Relaxed structures from a DFT study of cyclo[CH2CH2CH2CHCH] adsorbed on Al-terminated NiAl(100)

They can include metastable forms and reference structures, such as a clean host or a free molecule. Learned potentials proposed many of the starting structures, and made any amorphous part.

A slab (Al48C5H8Ni36), relaxed in rev-vdW-DF2 with the first 48 atoms held:
97
Lattice="10.3862 0 0 -3.9947 9.5872 0 0 0 27.5" pbc="T T F"
Al 1.997 0.4 6
Al 5.992 1.198 6
Al -0.399 1.997 6
Al 3.595 2.796 6
Al 7.59 3.595 6
Al 1.198 4.394 6
Al 5.193 5.193 6
Al -1.198 5.992 6
Al 2.796 6.791 6
Al 6.791 7.59 6
Al 0.399 8.389 6
Al 4.394 9.188 6
Ni 0 0 7.44
Ni 3.995 0.799 7.44
Ni 7.989 1.598 7.44
Ni 1.598 2.397 7.44
Ni 5.593 3.196 7.44
Ni -0.799 3.995 7.44
Ni 3.196 4.794 7.44
Ni 7.19 5.593 7.44
Ni 0.799 6.392 7.44
Ni 4.794 7.19 7.44
Ni -1.598 7.989 7.44
Ni 2.397 8.788 7.44
Al 1.997 0.4 8.881
Al 5.992 1.198 8.881
Al -0.399 1.997 8.881
Al 3.595 2.796 8.881
Al 7.59 3.595 8.881
Al 1.198 4.394 8.881
Al 5.193 5.193 8.881
Al -1.198 5.992 8.881
Al 2.796 6.791 8.881
Al 6.791 7.59 8.881
Al 0.399 8.389 8.881
Al 4.394 9.188 8.881
Ni 0 0 10.321
Ni 3.995 0.799 10.321
Ni 7.989 1.598 10.321
Ni 1.598 2.397 10.321
Ni 5.593 3.196 10.321
Ni -0.799 3.995 10.321
Ni 3.196 4.794 10.321
Ni 7.19 5.593 10.321
Ni 0.799 6.392 10.321
Ni 4.794 7.19 10.321
Ni -1.598 7.989 10.321
Ni 2.397 8.788 10.321
Al 1.993 0.396 11.777
Al 5.964 1.189 11.776
Al -0.412 1.995 11.769
Al 3.584 2.773 11.768
Al 7.588 3.624 11.776
Al 1.202 4.36 11.764
Al 5.211 5.212 11.768
Al -1.193 5.998 11.775
Al 2.829 6.801 11.763
Al 6.793 7.596 11.777
Al 0.396 8.381 11.775
Al 4.392 9.201 11.769
Ni 5.572 3.209 13.2
Ni 3.224 4.775 13.176
Ni 0.878 6.339 13.19
Ni 3.93 0.756 13.298
Ni 7.888 1.665 13.264
Ni 1.59 2.328 13.307
Ni -0.795 4.01 13.259
Ni 7.205 5.669 13.298
Ni 4.854 7.224 13.307
Ni -1.634 8.014 13.268
Ni 2.384 8.779 13.259
Ni -3.959 9.564 13.273
Al -0.461 1.994 14.542
Al 4.374 9.245 14.541
Al 5.92 1.202 14.627
Al 3.604 2.815 14.609
Al 7.559 3.66 14.627
Al 1.24 4.366 14.6
Al 5.18 5.178 14.609
Al -1.125 6.012 14.593
Al 2.838 6.764 14.6
Al 0.409 8.313 14.593
Al 2 0.393 14.794
Al 6.797 7.59 14.794
C -3.329 8.194 16.704
C -2.453 9.509 16.704
H 0.074 1.575 16.792
H 4.966 8.913 16.792
H -2.795 7.396 17.25
H -1.51 9.322 17.25
C 0.716 0.96 17.482
C 5.78 8.557 17.482
H 1.339 1.692 18.018
H 5.344 7.7 18.018
C 10.16 0.151 18.38
H 9.293 0.728 18.741
H -3.667 9.369 19.26

A slab (Al48C5H8Ni36), relaxed in rev-vdW-DF2 with the first 48 atoms held:
97
Lattice="10.3862 0 0 -3.9947 9.5872 0 0 0 27.5" pbc="T T F"
Al 1.997 0.4 6
Al 5.992 1.198 6
Al -0.399 1.997 6
Al 3.595 2.796 6
Al 7.59 3.595 6
Al 1.198 4.394 6
Al 5.193 5.193 6
Al -1.198 5.992 6
Al 2.796 6.791 6
Al 6.791 7.59 6
Al 0.399 8.389 6
Al 4.394 9.188 6
Ni 0 0 7.44
Ni 3.995 0.799 7.44
Ni 7.989 1.598 7.44
Ni 1.598 2.397 7.44
Ni 5.593 3.196 7.44
Ni -0.799 3.995 7.44
Ni 3.196 4.794 7.44
Ni 7.19 5.593 7.44
Ni 0.799 6.392 7.44
Ni 4.794 7.19 7.44
Ni -1.598 7.989 7.44
Ni 2.397 8.788 7.44
Al 1.997 0.4 8.881
Al 5.992 1.198 8.881
Al -0.399 1.997 8.881
Al 3.595 2.796 8.881
Al 7.59 3.595 8.881
Al 1.198 4.394 8.881
Al 5.193 5.193 8.881
Al -1.198 5.992 8.881
Al 2.796 6.791 8.881
Al 6.791 7.59 8.881
Al 0.399 8.389 8.881
Al 4.394 9.188 8.881
Ni 0 0 10.321
Ni 3.995 0.799 10.321
Ni 7.989 1.598 10.321
Ni 1.598 2.397 10.321
Ni 5.593 3.196 10.321
Ni -0.799 3.995 10.321
Ni 3.196 4.794 10.321
Ni 7.19 5.593 10.321
Ni 0.799 6.392 10.321
Ni 4.794 7.19 10.321
Ni -1.598 7.989 10.321
Ni 2.397 8.788 10.321
Al 2.001 0.365 11.763
Al 6.01 1.218 11.768
Al -0.394 2.004 11.775
Al 3.628 2.806 11.763
Al 7.591 3.601 11.777
Al 1.195 4.387 11.775
Al 5.19 5.206 11.769
Al -1.203 5.988 11.777
Al 2.769 6.782 11.776
Al 6.778 7.588 11.77
Al 0.389 8.365 11.768
Al 4.392 9.217 11.776
Ni 4.023 0.78 13.176
Ni 1.676 2.345 13.189
Ni 2.376 8.802 13.2
Ni 0.004 0.015 13.259
Ni 8.004 1.674 13.298
Ni 5.652 3.229 13.308
Ni -0.835 4.019 13.268
Ni 3.183 4.785 13.259
Ni 7.226 5.569 13.272
Ni 0.734 6.349 13.298
Ni 4.691 7.258 13.266
Ni -1.606 7.921 13.308
Al 5.173 5.251 14.541
Al 6.729 7.587 14.541
Al 2.038 0.372 14.6
Al 5.979 1.183 14.609
Al -0.327 2.017 14.593
Al 3.636 2.769 14.6
Al 1.208 4.319 14.593
Al 2.723 6.794 14.626
Al 0.408 8.407 14.609
Al 4.363 9.254 14.626
Al 7.596 3.596 14.793
Al -1.197 5.987 14.794
C 7.854 4.2 16.703
C -1.655 5.515 16.704
H 5.763 4.923 16.793
H 7.26 7.167 16.795
H 8.389 3.401 17.248
H -0.713 5.328 17.249
C 6.578 4.563 17.482
C -2.481 6.552 17.483
H 6.139 3.705 18.015
H -1.858 7.286 18.018
C 6.965 5.741 18.383
H 6.1 6.317 18.748
H 7.521 5.369 19.26

A slab (Al48C5H8Ni36), relaxed in rev-vdW-DF2 with the first 48 atoms held:
97
Lattice="10.3862 0 0 -3.9947 9.5872 0 0 0 27.5" pbc="T T F"
Al 1.997 0.4 6
Al 5.992 1.198 6
Al -0.399 1.997 6
Al 3.595 2.796 6
Al 7.59 3.595 6
Al 1.198 4.394 6
Al 5.193 5.193 6
Al -1.198 5.992 6
Al 2.796 6.791 6
Al 6.791 7.59 6
Al 0.399 8.389 6
Al 4.394 9.188 6
Ni 0 0 7.44
Ni 3.995 0.799 7.44
Ni 7.989 1.598 7.44
Ni 1.598 2.397 7.44
Ni 5.593 3.196 7.44
Ni -0.799 3.995 7.44
Ni 3.196 4.794 7.44
Ni 7.19 5.593 7.44
Ni 0.799 6.392 7.44
Ni 4.794 7.19 7.44
Ni -1.598 7.989 7.44
Ni 2.397 8.788 7.44
Al 1.997 0.4 8.881
Al 5.992 1.198 8.881
Al -0.399 1.997 8.881
Al 3.595 2.796 8.881
Al 7.59 3.595 8.881
Al 1.198 4.394 8.881
Al 5.193 5.193 8.881
Al -1.198 5.992 8.881
Al 2.796 6.791 8.881
Al 6.791 7.59 8.881
Al 0.399 8.389 8.881
Al 4.394 9.188 8.881
Ni 0 0 10.321
Ni 3.995 0.799 10.321
Ni 7.989 1.598 10.321
Ni 1.598 2.397 10.321
Ni 5.593 3.196 10.321
Ni -0.799 3.995 10.321
Ni 3.196 4.794 10.321
Ni 7.19 5.593 10.321
Ni 0.799 6.392 10.321
Ni 4.794 7.19 10.321
Ni -1.598 7.989 10.321
Ni 2.397 8.788 10.321
Al 1.992 0.396 11.777
Al 5.966 1.19 11.777
Al -0.411 1.995 11.771
Al 3.588 2.773 11.767
Al 7.589 3.624 11.775
Al 1.203 4.359 11.763
Al 5.209 5.213 11.769
Al -1.195 6.001 11.776
Al 2.828 6.798 11.765
Al 6.791 7.595 11.777
Al 0.393 8.38 11.773
Al 4.392 9.2 11.768
Ni 5.577 3.212 13.194
Ni 3.22 4.772 13.182
Ni 0.876 6.33 13.192
Ni 3.922 0.755 13.306
Ni 7.898 1.665 13.276
Ni 1.607 2.333 13.297
Ni -0.797 4.013 13.254
Ni 7.201 5.672 13.304
Ni 4.856 7.218 13.313
Ni -1.641 8.023 13.27
Ni 2.384 8.779 13.251
Ni -3.962 9.56 13.271
Al -0.442 1.998 14.54
Al 4.371 9.241 14.534
Al 5.92 1.203 14.622
Al 3.614 2.816 14.612
Al 7.56 3.661 14.623
Al 1.233 4.359 14.608
Al 5.178 5.175 14.614
Al -1.131 6.016 14.594
Al 2.835 6.764 14.6
Al 0.411 8.31 14.577
Al 1.98 0.408 14.808
Al 6.797 7.595 14.805
C -3.351 8.249 16.714
H 4.904 8.983 16.654
C -2.232 9.344 16.722
H -0.476 1.486 16.924
H -1.255 8.884 16.957
C 5.798 8.935 17.343
H -3.054 7.397 17.352
C -0.179 0.776 17.735
H 1.796 1.745 17.728
C 1.347 0.742 17.826
H 5.416 8.365 18.205
H 9.71 1.142 18.646
H 1.643 0.347 18.816

A slab (Al48C5H8Ni36), relaxed in rev-vdW-DF2 with the first 48 atoms held:
97
Lattice="10.3862 0 0 -3.9947 9.5872 0 0 0 27.5" pbc="T T F"
Al 1.997 0.4 6
Al 5.992 1.198 6
Al -0.399 1.997 6
Al 3.595 2.796 6
Al 7.59 3.595 6
Al 1.198 4.394 6
Al 5.193 5.193 6
Al -1.198 5.992 6
Al 2.796 6.791 6
Al 6.791 7.59 6
Al 0.399 8.389 6
Al 4.394 9.188 6
Ni 0 0 7.44
Ni 3.995 0.799 7.44
Ni 7.989 1.598 7.44
Ni 1.598 2.397 7.44
Ni 5.593 3.196 7.44
Ni -0.799 3.995 7.44
Ni 3.196 4.794 7.44
Ni 7.19 5.593 7.44
Ni 0.799 6.392 7.44
Ni 4.794 7.19 7.44
Ni -1.598 7.989 7.44
Ni 2.397 8.788 7.44
Al 1.997 0.4 8.881
Al 5.992 1.198 8.881
Al -0.399 1.997 8.881
Al 3.595 2.796 8.881
Al 7.59 3.595 8.881
Al 1.198 4.394 8.881
Al 5.193 5.193 8.881
Al -1.198 5.992 8.881
Al 2.796 6.791 8.881
Al 6.791 7.59 8.881
Al 0.399 8.389 8.881
Al 4.394 9.188 8.881
Ni 0 0 10.321
Ni 3.995 0.799 10.321
Ni 7.989 1.598 10.321
Ni 1.598 2.397 10.321
Ni 5.593 3.196 10.321
Ni -0.799 3.995 10.321
Ni 3.196 4.794 10.321
Ni 7.19 5.593 10.321
Ni 0.799 6.392 10.321
Ni 4.794 7.19 10.321
Ni -1.598 7.989 10.321
Ni 2.397 8.788 10.321
Al 2.009 0.402 11.767
Al 6.019 1.208 11.775
Al -0.395 2 11.777
Al 3.598 2.784 11.77
Al 7.597 3.602 11.777
Al 1.198 4.388 11.777
Al 5.16 5.183 11.762
Al -1.204 5.983 11.773
Al 2.778 6.775 11.766
Al 6.785 7.622 11.765
Al 0.402 8.362 11.777
Al 4.406 9.21 11.769
Ni 7.104 5.64 13.192
Ni 4.764 7.205 13.181
Ni 2.418 8.78 13.194
Ni 0.002 0.069 13.312
Ni 4.093 0.74 13.277
Ni 8.06 1.639 13.306
Ni 1.562 2.416 13.27
Ni 5.611 3.205 13.254
Ni -0.75 3.967 13.272
Ni 3.134 4.777 13.297
Ni 0.787 6.307 13.306
Ni -1.602 7.972 13.251
Al 2.056 0.398 14.532
Al 3.613 2.757 14.538
Al 6.065 1.196 14.622
Al 7.587 3.667 14.595
Al 5.148 5.212 14.607
Al -1.275 5.971 14.578
Al 2.808 6.816 14.612
Al 6.751 7.615 14.599
Al 0.431 8.323 14.622
Al 4.384 9.167 14.615
Al -0.395 2.005 14.807
Al 1.215 4.381 14.808
H 1.611 0.778 16.649
C 0.126 2.474 16.715
C 0.714 3.925 16.724
H 3.165 2.504 16.907
H -0.081 4.653 16.971
C 1.233 1.589 17.339
H -0.773 2.424 17.356
C 2.401 2.512 17.723
H 2.553 4.706 17.712
C 1.794 3.912 17.818
H 0.855 1.02 18.203
H 2.934 2.19 18.63
H 1.326 4.038 18.813

A slab (Al48C5H8Ni36), relaxed in rev-vdW-DF2 with the first 48 atoms held:
97
Lattice="10.3862 0 0 -3.9947 9.5872 0 0 0 27.5" pbc="T T F"
Al 1.997 0.4 6
Al 5.992 1.198 6
Al -0.399 1.997 6
Al 3.595 2.796 6
Al 7.59 3.595 6
Al 1.198 4.394 6
Al 5.193 5.193 6
Al -1.198 5.992 6
Al 2.796 6.791 6
Al 6.791 7.59 6
Al 0.399 8.389 6
Al 4.394 9.188 6
Ni 0 0 7.44
Ni 3.995 0.799 7.44
Ni 7.989 1.598 7.44
Ni 1.598 2.397 7.44
Ni 5.593 3.196 7.44
Ni -0.799 3.995 7.44
Ni 3.196 4.794 7.44
Ni 7.19 5.593 7.44
Ni 0.799 6.392 7.44
Ni 4.794 7.19 7.44
Ni -1.598 7.989 7.44
Ni 2.397 8.788 7.44
Al 1.997 0.4 8.881
Al 5.992 1.198 8.881
Al -0.399 1.997 8.881
Al 3.595 2.796 8.881
Al 7.59 3.595 8.881
Al 1.198 4.394 8.881
Al 5.193 5.193 8.881
Al -1.198 5.992 8.881
Al 2.796 6.791 8.881
Al 6.791 7.59 8.881
Al 0.399 8.389 8.881
Al 4.394 9.188 8.881
Ni 0 0 10.321
Ni 3.995 0.799 10.321
Ni 7.989 1.598 10.321
Ni 1.598 2.397 10.321
Ni 5.593 3.196 10.321
Ni -0.799 3.995 10.321
Ni 3.196 4.794 10.321
Ni 7.19 5.593 10.321
Ni 0.799 6.392 10.321
Ni 4.794 7.19 10.321
Ni -1.598 7.989 10.321
Ni 2.397 8.788 10.321
Al 2.016 0.415 11.766
Al 5.997 1.207 11.773
Al -0.366 2.007 11.762
Al 3.596 2.803 11.777
Al 7.583 3.588 11.776
Al 1.195 4.406 11.771
Al 5.189 5.191 11.777
Al -1.225 5.982 11.775
Al 2.784 6.788 11.767
Al 6.779 7.567 11.769
Al 0.397 8.416 11.778
Al 4.4 9.156 11.764
Ni 8.076 1.551 13.191
Ni -1.619 7.998 13.194
Ni -3.965 9.573 13.181
Ni 4.007 0.883 13.306
Ni 1.66 2.413 13.297
Ni 5.544 3.223 13.271
Ni -0.817 3.986 13.254
Ni 3.233 4.774 13.269
Ni 7.12 5.552 13.304
Ni 0.701 6.45 13.277
Ni 4.792 7.122 13.312
Ni 2.401 8.805 13.251
Al 1.181 4.433 14.538
Al 2.738 6.792 14.532
Al 1.986 0.374 14.612
Al 6.069 1.219 14.578
Al -0.354 1.978 14.607
Al 7.593 3.523 14.595
Al -1.271 5.994 14.623
Al 6.801 7.611 14.614
Al 0.368 8.454 14.622
Al 4.434 9.163 14.6
Al 3.58 2.809 14.809
Al 5.19 5.186 14.805
H 3.171 6.402 16.641
C 4.09 3.265 16.723
C 4.67 4.718 16.713
H 1.63 4.668 16.917
H 4.889 2.541 16.964
C 3.559 5.599 17.335
H 5.568 4.774 17.355
H 2.264 2.473 17.726
C 2.399 4.668 17.728
C 3.017 3.273 17.824
H 3.935 6.177 18.194
H 1.869 4.989 18.638
H 3.493 3.154 18.816
